| compound | space group | functional | computed minimum vertical band gap [eV] |
|---|---|---|---|
| PtCaO3 | #182 | evGW0@r2SCAN | 4.936 |